First-principles data

Task: estimate the r²SCAN+rVV10 result for ordered ZnSnSb0.5P1.5 [C2, #5].
Answer: shear modulus 38 GPa and Young's modulus 97 GPa

Q: What does r²SCAN+DMFT at 600 K with a fixed double counting give for ErFeIr [Imma, #74] (remark: 4f levels left out; 4f moments left out)?
A: The magnetic ions' share of the states at the poorer edge of the gap by DMFT, taken as 0 if there is no gap or a wide band sets it is 0.00 % and the mean lasting moment of the Fe atoms by DMFT is 1.65 μB.

Task: estimate the DFT (r2SCAN) result for SrCa3Pt [Cmmm, #65].
Answer: density 3.79 g/cm³, energy above competing phases 33 meV/atom, cohesive energy 3.23 eV/atom and states at Fermi level 0.68 per eV per atom

Q: What does DFT (r2SCAN) give for Bi2O3 [P-3m1, #164]?
A: The shear modulus is 29 GPa and the Young's modulus is 82 GPa.
In the lab, Bi2O3 (β (tetragonal)) shows a Young's modulus of 90 GPa (490 nm film on fused quartz, (021) oriented, nanoindentation).